Computed values

Calculations on Mg on In's site in Zn3InGaO6 (R3m) (in the growth that favours it most) with r²SCAN with HSE06 band edges (remark: further charges may be stable) yield a formation energy with Fermi level at valence band top (charge +1) of 2.75 eV and a formation energy with Fermi level at valence band top (charge -1) of 2.54 eV.